{"formula": "Co₂Ni₂Mn", "sg": "R3̄m", "xc": "PET-OMat-S (machine-learned potential)", "lowest optical phonon at the zone centre (negative if imaginary) [cm⁻¹]": 92.55}
{"formula": "Zn₂SSe", "sg": "P4̄m2", "case": "-1.5% [100] uniaxial strain", "xc": "SevenNet-l3i5 (machine-learned potential)", "lowest optical phonon at the zone centre (negative if imaginary) [cm⁻¹]": 77.73}
{"formula": "BaSrZr₂O₆", "sg": "Pmm2", "xc": "DFT-PBEsol", "lowest optical phonon at the zone centre (negative if imaginary) [cm⁻¹]": 51.18, "mean electronic relative permittivity": 4.760, "long-wavelength refractive index (mean over directions)": 2.182}
{"formula": "InGaNAs", "sg": "P3m1", "xc": "DFT (LDA)", "lowest optical phonon at the zone centre (negative if imaginary) [cm⁻¹]": 67.32}
{"formula": "Cd₂Zn₃S₃Se₂", "sg": "R3m", "xc": "DFT-PBEsol", "lowest optical phonon at the zone centre (negative if imaginary) [cm⁻¹]": 26.17}
{"formula": "BN", "case": "two-dimensional structure, uniaxial ε = +1.2% along the shortest lattice translation", "xc": "PET-MAD-S 1.6 (machine-learned potential)", "lowest optical phonon at the zone centre (negative if imaginary) [cm⁻¹]": 700.0}
{"formula": "B2 AuCd", "sg": "Pm-3m", "case": "+1.6% biaxial strain in the (001) plane", "xc": "DFT-PBEsol", "lowest optical phonon at the zone centre (negative if imaginary) [cm⁻¹]": 117.6}
{"formula": "Na2TaNbO6", "sg": "R3", "case": "-1.5% biaxial strain in the (0001) plane", "xc": "DFT-PBE", "lowest optical phonon at the zone centre (negative if imaginary) [cm⁻¹]": 132.6}
{"formula": "ZrGeO₄", "sg": "Cmmm", "xc": "rigid-ion Morse (force field)", "lowest optical phonon at the zone centre (negative if imaginary) [cm⁻¹]": 137.6}
{"formula": "MgZnO₂", "sg": "P3m1", "case": "+1.5% equibiaxial strain in (0001)", "xc": "rigid-ion Morse (force field)", "lowest optical phonon at the zone centre (negative if imaginary) [cm⁻¹]": 149.6}
{"formula": "MgCdSe₂", "sg": "R3m", "case": "with the lattice vectors of MgZnSe₂", "xc": "DFT-PBEsol", "lowest optical phonon at the zone centre (negative if imaginary) [cm⁻¹]": 13.33}
{"formula": "HfTa2", "sg": "Fd-3m", "xc": "PET-MAD-S 1.6 (machine-learned potential)", "lowest optical phonon at the zone centre (negative if imaginary) [cm⁻¹]": 95.83}
{"formula": "GeSiO4", "sg": "Cmmm", "case": "+2% uniaxial strain along [001], other dimensions held", "xc": "PET-OMat-S (machine-learned potential)", "lowest optical phonon at the zone centre (negative if imaginary) [cm⁻¹]": 164.7}
{"formula": "Sb2Te3", "sg": "R-3m", "case": "-1.5% uniaxial strain along [11-20]", "xc": "DFT (LDA)", "lowest optical phonon at the zone centre (negative if imaginary) [cm⁻¹]": 52.50}
{"formula": "Mo₂S₃Se", "sg": "P3m1", "case": "+0.5% [112̄0] uniaxial strain", "xc": "PBE+D3(BJ)", "lowest optical phonon at the zone centre (negative if imaginary) [cm⁻¹]": 35.04, "mean electronic relative permittivity": 13.30, "long-wavelength refractive index (mean over directions)": 3.647}
{"formula": "LiAlS₂", "sg": "P3m1", "case": "-1.5% equibiaxial strain in (0001)", "xc": "DFT-PBEsol", "lowest optical phonon at the zone centre (negative if imaginary) [cm⁻¹]": 71.92}